[DFT (r2SCAN)] monoclinic Ag2AlTe3 [Cc, #9], neutral Te vacancy (VTe) (site 3 of 3), 36-atom cell, from the pure elements (remark: doubtful: it includes the strain energy of another functional's geometry): energy of formation = 1.56 eV
[WC] As2Te3 (arsenic telluride), neutral As-on-Te antisite defect (AsTe) (6-fold site) in a sheet, 35-atom cell, As-rich (remark: doubtful: it includes the strain energy of another functional's geometry): energy of formation = 1.30 eV
[hybrid DFT (HSE06)] trigonal IrCoCu2Al6 [P3m1, #156], neutral Cu-on-Co antisite defect (CuCo), 40-atom cell, from the pure elements (remark: doubtful: it includes the strain energy of another functional's geometry): energy of formation = 0.06 eV
[PET-OMat-S (machine-learned potential)] tetragonal Ir2Rh9Co [P4/mmm, #123], neutral B at an interstitial site (B_i), 48-atom cell, from the pure elements (remark: not the ground state): energy of formation = -0.15 eV
[SCAN+rVV10] rhombohedral Ca3TaNb3N8 [R-3m, #166], neutral Ta-on-Nb antisite defect (TaNb), 30-atom cell, from the pure elements (remark: doubtful: it includes the strain energy of another functional's geometry): energy of formation = -0.16 eV
[DFT-LDA] AgS2 [Pa-3], neutral Ag-on-S antisite, 24-atom cell, S-rich: energy of formation = 2.12 eV
[PET-OMat-S (machine-learned potential)] monoclinic Y2ScGaN4 [C2/m, #12], neutral Y-on-Sc antisite defect (YSc), 32-atom cell, from the pure elements: energy of formation = 0.55 eV
[DFT (PBEsol)] tetragonal HgTl2F2 [I4/mmm, #139], neutral Hg-on-Tl antisite defect (HgTl), 25-atom cell, from the pure elements: energy of formation = 1.49 eV
[DFT (PBEsol)] trigonal HfNbMo2N4 [P3m1, #156], neutral Nb vacancy (VNb), 32-atom cell, from the pure elements: energy of formation = 1.77 eV
[optB86b-vdW] Na2SnBr4 [Cmmm], neutral Br vacancy (4-fold site), 28-atom cell, from the pure elements (remark: doubtful: it includes the strain energy of another functional's geometry): energy of formation = 3.21 eV
[N12] tetragonal TiV2Ir [P42/mmc, #131], neutral Ti vacancy (Vac_Ti), 32-atom cell, from the pure elements (remark: doubtful: it includes the strain energy of another functional's geometry): energy of formation = 2.55 eV
[TM] tetragonal Sc2CoNiGa10 [P4/mmm, #123], neutral Ga vacancy (VGa) (next to 7 Ga, 2 Ni and 2 Sc), 28-atom cell, from the pure elements (remark: doubtful: it includes the strain energy of another functional's geometry): energy of formation = 1.45 eV
[hybrid DFT (HSE06)] tetragonal Hf2Pd9Bi [P4/mmm, #123], neutral Bi-on-Pd antisite defect (BiPd) (site 1 of 4), 24-atom cell, from the pure elements (remark: doubtful: it includes the strain energy of another functional's geometry): energy of formation = 2.51 eV
[hybrid DFT (HSE06)] monoclinic Mg2Pb5S5Se2 [Cm, #8], neutral Se vacancy (VSe) (next to 6 Mg), 42-atom cell, from the pure elements (remark: doubtful: it includes the strain energy of another functional's geometry): energy of formation = 3.12 eV
[hybrid DFT (HSE06)] orthorhombic La5Ru2Sn [Fmmm, #69], neutral Ru-on-La antisite defect (RuLa) (site 3 of 3), 32-atom cell, from the pure elements (remark: doubtful: it includes the strain energy of another functional's geometry): energy of formation = 1.99 eV
[hybrid DFT (HSE06)] monoclinic SrMg6In6 [C2/m, #12], neutral Mg vacancy (VMg) (site 3 of 3), 26-atom cell, from the pure elements (remark: doubtful: it includes the strain energy of another functional's geometry): energy of formation = 0.66 eV
[BLYP] monoclinic Pb4Cd3SnSe8 [Pm, #6], neutral native Sn interstitial (Sn_i), 32-atom cell, from the pure elements (remark: doubtful: it includes the strain energy of another functional's geometry): energy of formation = 3.17 eV
[r2SCAN+SOC] tetragonal La2ScTe2S2 [I4/mmm, #139], neutral Te-on-S antisite defect (TeS), 35-atom cell, from the pure elements (remark: doubtful: it includes the strain energy of another functional's geometry): energy of formation = 2.62 eV
[r2SCAN+rVV10] trigonal Bi4Sb2SeTe8 [P3m1, #156], neutral Bi-on-Sb antisite defect (BiSb) (site 2 of 2), 45-atom cell, from the pure elements (remark: doubtful: it includes the strain energy of another functional's geometry): energy of formation = -0.36 eV
[DFT (PBEsol)] monoclinic SrIr5Zn7 [C2, #5], neutral Ir vacancy (VIr) (next to 4 Ir and 6 Zn), 26-atom cell, from the pure elements: energy of formation = 1.28 eV
[MACE-MPA-0 (machine-learned potential)] Ru2CoNi2Al3 [R3m], neutral Co-on-Ru antisite (8-fold site), 32-atom cell, from the pure elements: energy of formation = -0.01 eV
[DFT (PBEsol)] tetragonal Ca2Au3Ga4Al [P-4m2, #115], neutral Ca vacancy (VCa), 30-atom cell, from the pure elements: energy of formation = 3.33 eV
[OFR2] monoclinic ScInGaN3 [Cc, #9], neutral In vacancy (VIn), 36-atom cell, from the pure elements (remark: doubtful: it includes the strain energy of another functional's geometry): energy of formation = 6.11 eV
[mBEEF] Ir2InO6 [P-31m], neutral O vacancy, 27-atom cell, from the pure elements (remark: doubtful: it includes the strain energy of another functional's geometry): energy of formation = 3.06 eV